First-principles data

At the r2SCAN on HSE06 geometries level, O-site C complexed with an interstitial F atom in baddeleyite-type hafnium dioxide (charge 0, spin 1/2, on the O site with 3 Hf at a mean 2.08 Å, about C1 symmetry, nucleus: O with 1 C at 1.44 Å and 3 Hf at 2.11 to 2.21 Å, 1.44 Å from the atom with the most spin) (remark: a lower, rearranged state exists) shows a ¹⁷O C_Q of -6.46 MHz and a spin density integrated over the atom's Voronoi cell of 0.106 electrons.
At the DFT-HSE06 level, Si-site As complexed with an interstitial H atom in alpha-quartz silicon dioxide (P3_221) (charge -1, spin 1/2, about C1 symmetry, nucleus: O with 1 Si at 1.58 Å and 1 As at 1.92 Å, 1.92 Å from the atom with the most spin) (remark: this charge is never the stable one; the sign means little, as η is near 1) shows a ¹⁷O C_Q of -3.54 MHz and an asymmetry parameter η of 0.92.